We ran SevenNet-0 (machine-learned potential) on monoclinic Si3C2Ge(100) [No. 5] (5.0 Å film) and found that its specific surface energy is 1.00 J/m2.
We ran GGA-PBE on C11b MoSi2(001) (7.8 Å film) (remark: doubtful: it includes the strain energy of another functional's geometry) and found that its specific surface energy is 2.31 J/m2.